| Formula | Case | Theory | Remark | Result |
|---|---|---|---|---|
| extra hydrogen atom in an interstitial position near the boundary between Al2O3 (amorphous) and MoS2 (monolayer) | 2.4 Å into the amorphous Al2O3 from interface 1, bonded to 1 O at charge +1, bonded to 1 H at charge -1 | HSE06+D3(BJ) | one site in one model | net spin magnetic moment in charge state 0 1 Bohr magnetons; atomic charge of H in the intrinsic atomic orbital basis, charge state 0 0.06 e; Hirshfeld spin moment of the H atom carrying the most spin, charge state 0 0.72 Bohr magnetons |
| Ge dangling bond (backed by two O and one Ge) with B in place of the Ge near the interface of GeO2 on Ge(001) (model 2) | 1.2 Å into the amorphous GeO2 from interface 1 | HSE | one site in one model | net spin magnetic moment in charge state +2 0.00 Bohr magnetons; nearest-neighbor distance of the B atom, to O, charge state +2 1.259 Å; atomic charge of B in the intrinsic atomic orbital basis, charge state +2 0.76 e |
| near-interface Ga vacancy, Si3N4 on the polar faces of Al0.25Ga0.75N | 5.8 Å into the Al0.25Ga0.75N from interface 1, the metal face, (0001), of Al0.25Ga0.75N against Si3N4, at a site bonded to 4 N | HSE | one site in one model | net spin magnetic moment in charge state -3 0.00 Bohr magnetons; d(N–N), shortest across the vacancy in the -3 charge state 3.47 Å |
| In replacing As near the interface of HfO2 on In-terminated InAs(001) | 1.1 Å into the InAs from interface 2, the lower cation-terminated (001) face of InAs against HfO2, at a site bonded to 4 In | HSE | one site in one model | net spin magnetic moment in charge state +4 0.00 Bohr magnetons; nearest-neighbor distance of the In atom, to O, charge state +4 2.149 Å; atomic charge of In in the intrinsic atomic orbital basis, charge state +4 0.70 e |
| Si dangling bond (backed by one Ge, one O and one Si) with As in place of the Si near the interface of HfO2/SiO2 on Si0.5Ge0.5(001) strained to Si | 0.6 Å into the Si0.5Ge0.5 from interface 1, the upper (001) face of Si0.5Ge0.5 against SiO2 | HSE | one site in one model | net spin magnetic moment in charge state -1 1 Bohr magnetons; nearest-neighbor distance of the As atom, to Si, charge state -1 2.356 Å; atomic charge of As in the intrinsic atomic orbital basis, charge state -1 -0.03 e; Hirshfeld spin moment of the As atom carrying the most spin, charge state -1 0.65 Bohr magnetons |
| oxygen vacancy (V_O) close to the interface of SnO(001) with amorphous Al2O3 | 2.6 Å into the amorphous Al2O3 from interface 2, at a site bonded to 3 Al | HSE06+D3(BJ) | one site in one model | net spin magnetic moment in charge state 0 0.00 Bohr magnetons; d(Al–Al), shortest across the vacancy in the 0 charge state 2.57 Å |
| W on Ga's site with added H near the interface of amorphous Al2O3 on β-Ga2O3(-201) | 7.0 Å into the β-Ga2O3 from interface 1 | HSE | one site in one model; the passivant doesn't stay bonded at the defect | net spin magnetic moment in charge state +3 1 Bohr magnetons; Hirshfeld spin moment of the W atom carrying the most spin, charge state +3 0.78 Bohr magnetons |
| single H atom on free-standing 1H-MoS2 (monolayer), O_S substitutional defect on the upper face | where it lands from above | rev-vdW-DF2 on r2SCAN+rVV10 geometries | - | M_tot (spin) 1 Bohr magnetons |